{"formula": "bare β-Si3N4(0001)", "case": "surface Si atom (bonded to 3 N, and to C of the adsorbate; 0.2 Å below the adsorbate-free surface's top heavy atom) beside reacted HfCp(NMe2)3 (split into C11H22HfN3 (on N and Si) and H (on N)), coverage 0.67 per nm²", "xc": "HSE06 ΔSCF on r2SCAN+rVV10 geometries", "remark": "its lab check passed, but had no case like this; the surface is metastable, as it has a lower form; other products may be lower", "Si 2p3/2 binding energy (referenced to the vacuum level of the adsorbate-free surface, calibrated to one measured line) [eV]": 106.11, "binding energy offset of the silicon 2p3/2 photoemission peak from the substrate's own peak [eV]": -0.70}
{"formula": "Si0.5Ge0.5(100)-2×1 with 1 ML of H (one on every dimer atom)", "case": "surface Si atom (bonded to Si and 2 Ge, and to Si of the adsorbate; 0.1 Å below the adsorbate-free surface's top heavy atom) beside the adsorbed product of the step Si-H* + Si2Cl6 → Si-Si(SiCl3)Cl2* + HCl (SiCl3 = trichlorosilyl), surface coverage 0.82 nm⁻²", "xc": "PBEsol ΔSCF on r2SCAN+rVV10 geometries", "remark": "its lab check passed, but had no case like this; one random arrangement of the alloy; the product may have lower forms", "Si 2p3/2 binding energy (referenced to the vacuum level of the adsorbate-free surface, calibrated to one measured line) [eV]": 104.20, "binding energy offset of the silicon 2p3/2 photoemission peak from the substrate's own peak [eV]": 0.12}